DFT results

We ran r2SCAN+rVV10 on In₂TlCsTe₄ in C2/c and found that its calculated band gap E_g is 1.6 eV.
We ran r2SCAN with the gap of HSE06, with independent particles on Y₂Gd₂O₄TeF₂ in I4/mmm and found that its Im(ñ) of the film at 193 nm is 1.16 and its real part of the film's complex refractive index at 193 nm is 2.18.
When InSbS in Pbam is calculated with r2SCAN+rVV10, the cell volume per atom is 29 A^3/atom.
When Cs₃P₃O₂F₁₆(001) surface in P1̄ is calculated with r2SCAN+rVV10, the E_surf is 0.1 J m⁻².
We ran r2SCAN+rVV10 on SnNb₆Te in Pm3̄ and found that its volumetric mass density is 9.13 g/cm³, its E_hull (compound itself excluded from the hull) is -33 meV per atom, its E_coh is 6.13 eV per atom and its total DOS at the Fermi energy is 0.33 per eV per atom.
We ran r2SCAN+U on NiCo2(PO4)2 in C2/m and found that its ΔE_f is -2.0 eV per atom.
When BeZnTe₂ in I4̄2d (carriers: holes) is calculated with PBEsol, with the gap widened to HSE06's, the ε_∞ (scissor-corrected to the HSE06 gap) is 7.4 and the ε_static (E_g widened to the HSE06 value) is 9.0.
When NaZnSnSb in P212121 is calculated with r2SCANh, the net magnetization is 0.0 Bohr magnetons per atom.
When Mo₂O₅Cl₂ in Cmc2₁ is calculated with r2SCAN, the calculated E_P at the smallest direct gap is 0.00 eV.
We ran HSE06 on murdochite-type MnMg₆O₈ and found that its calculated band gap E_g is 4.6 eV.
When Nb₂Zr in P3̄m1 is calculated with r2SCAN+D4, the cell volume per atom is 19 A^3/atom.
We ran r2SCAN on MgHfB4 in P6/mmm and found that its shear modulus is 154 GPa and its Young's modulus is 363 GPa.
We ran r2SCAN+U on Au₂CuO₄ in I4₁/a and found that its Debye sound velocity is 1.65 km/s, its maximum sound velocity over all directions is 5.41 km/s, its minimum sound velocity over all directions is 1.06 km/s, its polycrystalline acoustic impedance is 26.1 MRayl and its κ_min (Cahill, 300 K) is 0.57 W m⁻¹ K⁻¹.
When AuLiGe₂Cl₆ in R3̄ is calculated with r2SCAN, the ω_max(Γ) without LO-TO splitting is 390 cm^-1, the scattering efficiency S of the strongest band at Raman shifts from 120 to 400 cm⁻¹ is 279.5 10⁻⁹ per cm and steradian, the area of the most intense Raman band in the 120–400 cm⁻¹ range as a percentage of the full-spectrum area is 21 % and the total Raman scattering efficiency in the 120–400 cm⁻¹ range (excluding LO modes) is 946.4 10⁻⁹ per cm and steradian.
We ran r2SCAN on ZnBa₂As₂(110) surface in Ibam and found that its E_surf is 0.5 J m⁻².
When Ru₃Ba₄O₁₅ in Cmc2₁ is calculated with HSE06, the calculated direct band gap is 1.71 eV.
We ran r2SCAN on RhOs₃SrB₄ in I4̄ and found that its ΔE_f is -0.2 eV per atom.
When LiMg3Be7BN8 in P3m1 is calculated with MPB, on r2SCAN with the gap of HSE06, the lower wavelength bound of a waveguide's anomalous-dispersion regime is 505 nm.
We ran HSE06 on GaInZnO₄ in Imma (carriers: electrons) (remark: or more) and found that its smallest HSE06-calculated vertical energy difference between the electron band and the next band near the CB edge is 3 eV.
When Li3ScMo2Rh6 in Immm is calculated with rev-vdW-DF2, the volumetric mass density is 8.72 g/cm³, the E_hull (compound itself excluded from the hull) is 12 meV per atom and the total DOS at the Fermi energy is 0.336 per eV per atom.
We ran r2SCAN on MgZr3O in Cmcm and found that its shear modulus is 67 GPa and its Young's modulus is 167 GPa.
When ZnGeClF3 in P213 is calculated with HSE06, the volumetric mass density is 2.72 g/cm³ and the E_hull (compound itself excluded from the hull) is 41 meV per atom.
When ThVO4Cl in C2/m is calculated with DD-r2SCANH with spin-orbit coupling, the calculated band gap E_g is 5.0 eV.
We ran Boltzmann equation in the hybrid HSE06 on SrSc2O4 in Cmcm and found that its coherence fraction κ_C/κ_L at room temperature (HSE06, BTE) is 5.42 %, its ratio of maximum to minimum directional lattice thermal conductivity at room temperature from the Boltzmann transport equation with HSE06 is 1.61, its lattice thermal conductivity along the least conductive direction at room temperature (BTE, HSE06) is 6.65 W m⁻¹ K⁻¹, its HSE06-BTE average phonon linewidth normalized by frequency at room temperature is 2.05 % and its directionally averaged HSE06 κ_L at room temperature is 8.29 W m⁻¹ K⁻¹.